Calculated properties

We ran ωB97M-V//r2SCAN+rVV10 on SiH3Cl adsorbed on the clean, buckled-dimer Si(100)-p(2×2) surface (coverage 0.85 × 10¹⁴ cm⁻², molecular state) (remark: the same calculation in r2SCAN+rVV10 missed its lab check; at best metastable, as a reacted form is lower in r2SCAN+rVV10) and found that its adsorption energy E_ads (negative = exothermic) is -0.63 eV.
When H2_ads on iridium (211) is calculated with optB88-vdW//rev-vdW-DF2 (remark: the same calculation in rev-vdW-DF2 missed its lab check; some starts fell apart, so it may be short-lived), the E_ads (negative if bound) is -0.07 eV.
We ran rev-vdW-DF2//r2SCAN+rVV10 on N2O adsorbed on α-cristobalite SiO2(101) with a mixed termination of 2.4 trimethylsiloxy and 2.4 OH nm⁻² (coverage 0.61 × 10¹⁴ cm⁻², molecular state) (remark: not checked against measurements; one of several forms of this termination; at best metastable, as a reacted form is lower in r2SCAN+rVV10) and found that its adsorption energy E_ads (negative = exothermic) is -0.31 eV.
We ran r2SCAN+rVV10//rev-vdW-DF2 on H2O_ads on ruthenium (10-15) (remark: the same calculation in rev-vdW-DF2 missed its lab check) and found that its E_ads (negative if bound) is -1.00 eV.
When Ti(CH3)Cl3 on the mixed nitrogen/titanium-terminated TiN (100) surface is calculated with RPBE//rev-vdW-DF2 (remark: the same calculation in rev-vdW-DF2 missed its lab check), the E_ads (negative if bound) is -1.63 eV and the energy of formation from Ti(s), CH4(g), HCl(g) and H2(g) is -4.45 eV.
We ran rev-vdW-DF2 on SiH2F2_ads on molybdenum (111) (remark: this method missed its lab check; some starts fell apart, so it may be short-lived) and found that its E_ads (negative if bound) is -1.45 eV and its formation energy relative to HF(g), SiH4(g) and H2(g) is -3.93 eV.
We ran rev-vdW-DF2//r2SCAN+rVV10 on CF2 on the hydroxylated (-111) facet of monoclinic-phase ZrO2 bearing 4.5 bridging OH nm⁻² (coverage 0.75 × 10¹⁴ cm⁻², molecular state) (remark: not checked against measurements; at best metastable, as a reacted form is lower in r2SCAN+rVV10) and found that its adsorption energy E_ads (negative = exothermic) is -1.52 eV.
We ran rev-vdW-DF2//r2SCAN+rVV10 on CHF3 adsorbed on hydroxylated monoclinic HfO2(-111), with 2.3 terminal OH, 2.3 bridging OH and 2.3 H2O per nm² (coverage 0.76 per nm², intact) (remark: not checked against measurements) and found that its adsorption energy E_ads (negative = exothermic) is -0.43 eV.